Calculations on Pt on Si's site next to interstitial C in diamond cubic Si (space group Fd-3m) (charge +1, spin 1/2, about Cs symmetry, nucleus: Si with 1 C at 1.84 Å, 3 Si at 2.33 to 2.44 Å and 1 Pt at 2.68 Å, 1.84 Å from the atom with the most spin) with r²SCAN on HSE06 geometries yield a net spin on the atom (in its Voronoi cell) of 0.003 electrons.